Crystal & System & Theory & Remark & Result \\
\hline
amorphous HfO2 with 6.7 OH per nm² & reaction O-H* + Hf(NMe2)4 → O-Hf(NMe2)3* + HNMe2 (Hf(NMe2)4 = tetrakis(dimethylamido)hafnium) at a full inhibitor layer of bis(dimethylamino)dimethylsilane (bound by SiMe2(NMe2)2 + H* → SiC4H12N* + C2H7N; 1.7 per nm²), less one molecule per cell,, 1.19 nm² cell, gas at 10 Pa & transition-state theory on optB88-vdW//r2SCAN+rVV10 & not checked against measurements; one patch of a glass that a learned potential made; other bonds change too; with estimated vibrations & log10 of the net rate per site in s⁻¹, ignoring competing reactions (150 °C) 4.1; log10 of the net rate per site in s⁻¹, ignoring competing reactions (250 °C) 4.1; log10 of the net rate per site in s⁻¹, ignoring competing reactions (350 °C) 4.0 \\
bare W(110) slab & reaction OctPO3H2 → C8H18O3P* + H* (by O-H scission; OctPO3H2 = octylphosphonic acid), 1.48 nm² supercell, gas pressure 10 Pa & transition-state theory on r2SCAN+rVV10 & this method missed its lab check on sticking probabilities; crowded by its periodic images & log10 of the net rate per site in s⁻¹, ignoring competing reactions (150 °C) 4.3; log10 of the net rate per site in s⁻¹, ignoring competing reactions (250 °C) 4.2; log10 of the net rate per site in s⁻¹, ignoring competing reactions (350 °C) 4.2; log10 of the net rate per site in s⁻¹, ignoring competing reactions (450 °C) 4.1 \\
bare Ru(0001) slab & reaction AlMe3 → AlMe2* + Me* (AlMe3 = trimethylaluminium) at a full inhibitor layer of (dimethylamino)trimethylsilane (bound by SiMe3(NMe2) → SiC5H14N* + ½ H2; 1.9 per nm²), less one molecule per cell,, 1.57 nm² supercell, gas pressure 10 Pa & transition-state theory on optB88-vdW//r2SCAN+rVV10 & not checked against measurements; from a constrained structure, not a true saddle; the product can fall back, so it assumes a further step that takes 1 s; with estimated vibrations & log10 of the net rate per site in s⁻¹, ignoring competing reactions (150 °C) 2.4; log10 of the net rate per site in s⁻¹, ignoring competing reactions (250 °C) 2.0; log10 of the net rate per site in s⁻¹, ignoring competing reactions (350 °C) 0.9 \\
a-SiO2 (4.1 OH/nm²) & reaction O-H* + InCp → O-In* + CpH (InCp = (cyclopentadienyl)indium) at a full inhibitor layer of (dimethylamino)trimethylsilane (bound by SiMe3(NMe2) + H* → SiC3H9* + C2H7N; 2.8 per nm²), 1.45 nm² supercell, gas pressure 10 Pa & transition-state theory on ωB97M-V//r2SCAN+rVV10 & not checked against measurements; one patch of a glass that a learned potential made; the slab has a lower form; with estimated vibrations & log10 of the net rate per site in s⁻¹, ignoring competing reactions (150 °C) -11.8; log10 of the net rate per site in s⁻¹, ignoring competing reactions (250 °C) -9.4; log10 of the net rate per site in s⁻¹, ignoring competing reactions (350 °C) -7.7 \\
a-Al2O3 (7.2 OH/nm²) & reaction O-H* + SnCl4 → O-SnCl3* + HCl, 1.11 nm² supercell, gas pressure 10 Pa & transition-state theory on r2SCAN+rVV10 & this method missed its lab check on sticking probabilities; one patch of a glass that a learned potential made; other bonds change too; the adsorbed product is no minimum; the products lie above the transition state; the slab has a lower form & log10 of the net rate per site in s⁻¹, ignoring competing reactions (150 °C) 2.9; log10 of the net rate per site in s⁻¹, ignoring competing reactions (250 °C) 4.1; log10 of the net rate per site in s⁻¹, ignoring competing reactions (350 °C) 4.1; log10 of the net rate per site in s⁻¹, ignoring competing reactions (450 °C) 4.0 \\
amorphous Si3N4 film surface with NH2 and NH site densities of 4.3 and 4.3 nm⁻², respectively & reaction N-H* + SiH3Cl → N-SiH3* + HCl, 1.16 nm² supercell, gas pressure 10 Pa & transition-state theory on rev-vdW-DF2//r2SCAN+rVV10 & this method missed its lab check on sticking probabilities; its edge-sharing tetrahedra may be unusually reactive; one patch of a glass that a learned potential made; the adsorbed by-product has given its proton to another atom; the slab has a lower form & log10 of the net rate per site in s⁻¹, ignoring competing reactions (150 °C) 0.7; log10 of the net rate per site in s⁻¹, ignoring competing reactions (250 °C) 0.6; log10 of the net rate per site in s⁻¹, ignoring competing reactions (350 °C) 0.5; log10 of the net rate per site in s⁻¹, ignoring competing reactions (450 °C) 0.5 \\
bare Cu(111) slab & reaction C2H5* + H2 → C2H6 + H* at a full inhibitor layer of iodoethane (bound by EtI → C2H5* + I*; 2.7 per nm²), 1.48 nm² supercell, gas pressure 10 Pa & transition-state theory on rev-vdW-DF2//r2SCAN+rVV10 & r2SCAN+rVV10 missed its lab check on layers' densities and losses & log10 of the net rate per site in s⁻¹, ignoring competing reactions (150 °C) -4.6; log10 of the net rate per site in s⁻¹, ignoring competing reactions (250 °C) -3.1; log10 of the net rate per site in s⁻¹, ignoring competing reactions (350 °C) -2.1; log10 of the net rate per site in s⁻¹, ignoring competing reactions (450 °C) -1.3 \\
monoclinic ZrO2(-111), hydroxylated (4.5 bridging OH per nm²) & reaction [C4H9S]* + MoCl5 → Cl* + [C4H9S]MoCl4 at a full inhibitor layer of butanethiol (bound by BuSH + OH* → C4H9S* + H2O; 3.0 per nm²), 1.33 nm² supercell, gas pressure 10 Pa & transition-state theory on rev-vdW-DF2//r2SCAN+rVV10 & not checked against measurements; in the adsorbed product the ligand only bridges to the surface; no saddle was found; the products lie above the transition state; with estimated vibrations & log10 of the net rate per site in s⁻¹, ignoring competing reactions (250 °C) 3.6; log10 of the net rate per site in s⁻¹, ignoring competing reactions (400 °C) 4.1; log10 of the net rate per site in s⁻¹, ignoring competing reactions (550 °C) 4.0 \\
bare Mo(110) slab & reaction MoO2Cl2 → MoOCl2* + O* at a full inhibitor layer of trichloro(propyl)silane (bound by Si(nPr)Cl3 → SiC3H7* + 3 Cl*; 2.0 per nm²), 1.54 nm² supercell, gas pressure 10 Pa & transition-state theory on optB88-vdW//r2SCAN+rVV10 & not checked against measurements; its electronic state is in doubt; the inhibitors move aside, over an unknown barrier; the product can fall back, so it assumes a further step that takes 1 s; with estimated vibrations & log10 of the net rate per site in s⁻¹, ignoring competing reactions (250 °C) -1.7; log10 of the net rate per site in s⁻¹, ignoring competing reactions (400 °C) -4.5; log10 of the net rate per site in s⁻¹, ignoring competing reactions (550 °C) -6.3 \\
model of the native oxide film on cobalt, wurtzite CoO(0001) with bridging OH at a surface density of 5.7 nm⁻² & reaction Ru(EtCp)2 → C14H17Ru* + H* (by C-H scission, and then H2O leaves to the gas, taking the surface's OH with it; Ru(EtCp)2 = bis(ethylcyclopentadienyl)ruthenium), 1.40 nm² supercell, gas pressure 10 Pa & transition-state theory on r2SCAN+rVV10 & this method missed its lab check on sticking probabilities; an approximate top, which may be no true saddle; an upper limit; other bonds change too & log10 of the net rate per site in s⁻¹, ignoring competing reactions (150 °C) -4.5; log10 of the net rate per site in s⁻¹, ignoring competing reactions (250 °C) -3.1; log10 of the net rate per site in s⁻¹, ignoring competing reactions (350 °C) -2.1; log10 of the net rate per site in s⁻¹, ignoring competing reactions (450 °C) -1.4 \\
bare Co(0001) slab & reaction [C5H14NSi]* + HfCl4 → Cl* + [C5H14NSi]HfCl3* at a full inhibitor layer of (dimethylamino)trimethylsilane (bound by SiMe3(NMe2) → SiC5H14N* + ½ H2; 2.0 per nm²), 1.47 nm² supercell, gas pressure 10 Pa & transition-state theory on optB88-vdW//r2SCAN+rVV10 & not checked against measurements; from a constrained structure, not a true saddle; the rate leaves out the wait in a deeper state, so may be far too fast; the top may be a constrained point on the way into the layer; with estimated vibrations & log10 of the net rate per site in s⁻¹, ignoring competing reactions (150 °C) 4.2; log10 of the net rate per site in s⁻¹, ignoring competing reactions (250 °C) 4.1; log10 of the net rate per site in s⁻¹, ignoring competing reactions (350 °C) 2.1 \\
Si(100) (2×1) reconstructed surface with every dimer atom capped by one H & reaction Si-H* + HfCp(OMe)3 → Si-Hf(C5H5)(OMe)2* + MeOH (HfCp(OMe)3 = (cyclopentadienyl)trimethoxohafnium), 1.18 nm² supercell, gas pressure 10 Pa & transition-state theory on ωB97M-V//r2SCAN+rVV10 & r2SCAN+rVV10 missed its lab check on sticking probabilities; with estimated vibrations & log10 of the net rate per site in s⁻¹, ignoring competing reactions (150 °C) -12.3; log10 of the net rate per site in s⁻¹, ignoring competing reactions (250 °C) -10.7; log10 of the net rate per site in s⁻¹, ignoring competing reactions (350 °C) -9.6; log10 of the net rate per site in s⁻¹, ignoring competing reactions (450 °C) -8.8 \\